Formula  Space group  System  Theory  Remark  Result
PtAuBi2  R-3m  -  GGA-PBEsol  -  density of states within about 0.4 eV of the Fermi energy 0.416 states/eV per atom
Zr2Ta3Si4  P21/c  neutral Si vacancy (next to 1 Si, 5 Ta and 3 Zr), 36-atom cell  r²SCAN  -  density of states within about 0.4 eV of the Fermi energy 0.301 states/eV per atom
A15 V3Pt  Pm-3n  Ta substituting for V, 1 in 24  GGA-PBEsol  -  density of states within about 0.4 eV of the Fermi energy 1.221 states/eV per atom
Y₉In₃N₂  P3̄m1  Pb replacing In (Pb_{In}) (site 2 of 2), 1 out of 6  GGA-PBEsol  -  density of states within about 0.4 eV of the Fermi energy 0.700 states/eV per atom
Ta₅Mo₄Fe  P4/mmm  neutral Ta vacancy (V_{Ta}) (site 1 of 3), cell size N_atoms = 40  GGA-PBEsol  -  density of states within about 0.4 eV of the Fermi energy 0.751 states/eV per atom; electron spin polarization in an energy window around E_F 7.10 %; largest atomic spin magnetic moment 0.939 μB
Au₂AgTe₄  C2/c  neutral Au self-interstitial (Auᵢ), cell size N_atoms = 28  r²SCAN  -  density of states within about 0.4 eV of the Fermi energy 0.371 states/eV per atom
CuInSn₂  P4/mmm  neutral In vacancy (V_{In}), cell size N_atoms = 32  HSE  -  density of states within about 0.4 eV of the Fermi energy 0.339 states/eV per atom
EuAuAs  P63/mmc  P substituting for As, 1 in 8  GGA-PBEsol  -  density of states within about 0.4 eV of the Fermi energy 2.198 states/eV per atom; electron spin polarization in an energy window around E_F 94.90 %; cell spin magnetic moment 55.94 μB; largest atomic spin magnetic moment 6.831 μB
Sc₅Si₃  P6₃/mcm  Cu replacing Si (Cu_{Si}), 1 out of 12  HSE  -  density of states within about 0.4 eV of the Fermi energy 0.512 states/eV per atom
Y₂Pd₃CuGa₄  P4̄m2  neutral Y-on-Pd antisite defect (Y_{Pd}) (4-fold site), cell size N_atoms = 30  r²SCAN  -  density of states within about 0.4 eV of the Fermi energy 0.506 states/eV per atom
SrMgRh₄  F4̄3m  neutral Sr vacancy (V_{Sr}), cell size N_atoms = 24  mBEEF  -  density of states within about 0.4 eV of the Fermi energy 0.984 states/eV per atom
Nb3Mo13  Pm-3m  neutral Mo vacancy (site 1 of 4), 32-atom cell  vdW-DF2  doubtful  density of states within about 0.4 eV of the Fermi energy 0.705 states/eV per atom